First-principles data

Formula	Space group	Case	Method	Remark	Result
beta-silicon carbide	-	Co at the Si position, 3C polytype, charge -1, spin 2, about D2d symmetry, nucleus: Co with 4 C at 1.99 Å, part of the defect and with the most spin	r²SCAN on HSE06 geometries	not checked against measurements	e²Qq/h (⁵⁹Co) 163 MHz
rutile GeO2	P42/mnm	Co on Ge's site, charge 0, spin 1/2, about D2h symmetry, nucleus: Co with 6 O at 1.87 Å, part of the defect and with the most spin	HSE06	not checked against measurements	e²Qq/h (⁵⁹Co) -147 MHz; asymmetry parameter of the electric-field-gradient (EFG) tensor 0.30